Computed values

r2SCAN meta-GGA gives a (010)-oriented monoclinic Al6NbW surface in No. 12 (film thickness 9.7 Å) a mean NN distance of 2.654 angstrom, a distance between the top and bottom atomic planes of the slab of 7.755 angstrom and a minimum atomic pair distance r_min of 2.539 angstrom. DFT-LDA predicts that tellurium-site bromine in trigonal Mo3Se7TaTe in No. 156 (site fraction 1/4) (remark: doubtful: the cells may differ in a second way, such as a distortion that only some of them made, so their differences needn't come from the stated change) has a near-Fermi-level density of states (DOS, window half-width ≈ 0.4 eV) of 0.268 states/eV per atom.